Computed values

With r2SCAN+rVV10, we obtain for monoclinic Cs5N2I4 [P2/m] a computed least direct gap of 0.76 eV and a computed band gap with spin-orbit coupling of 0.76 eV. Calculations on orthorhombic Ag4SeF2 [Fdd2] with GW (G0W0 from HSE06) yield a computed least direct gap of 0.91 eV, a quasiparticle weight at valence top of 0.75 and a quasiparticle weight at conduction bottom of 0.77. Calculations on monoclinic VAg3O4 [C2/c] (based on the r2SCAN crystal structure) with G0W0 from PBE yield a computed least direct gap of 2.40 eV. Calculations on orthorhombic Pb4V2O21Se6 [Fdd2] (based on the r2SCAN crystal structure) with G0W0 from r2SCAN, plus r2SCAN's shift by spin-orbit coupling yield a computed least direct gap of 4.13 eV.